Computed values

tetragonal W₂Cr (space group I4/mmm, #139) by SevenNet-0 (machine-learned potential) -> atomic volume 14.9 Å^3/atom
monoclinic RbKSe₅ (space group Cm, #8), neutral Rb self-interstitial (Rbᵢ), 28-atom supercell, elemental reference states by PET-OMAD-S+D3(BJ) (machine-learned potential) -> defect formation enthalpy ΔH_f -0.27 eV